DFT results

Zr₂InN MAX phase, -0.5% uniaxial strain along [0001]
functional: HISS
density of states within about 0.2 eV of the Fermi level: 0.336 states/eV per atom
energy relative to the unstrained cell: 0.183 meV/atom
uniaxial stress, positive in tension: -1.013 GPa

orthorhombic Sn₄S₃Te (space group Amm2, orthorhombic), +0.8% biaxial strain in the (100) plane
functional: mBEEF
energy relative to the unstrained cell: 0.587 meV/atom
mean in-plane stress, positive in tension: 0.505 GPa

tetragonal TaPdHg₂ (space group P4/mmm, tetragonal)
functional: LDA
volume: 17.5 Å³/atom

orthorhombic GaSc₂B₂P₄N (space group Imm2, orthorhombic), on the lattice of GaAl2B2P4N
functional: r2SCAN
density of states within about 0.2 eV of the Fermi level: 0.098 states/eV per atom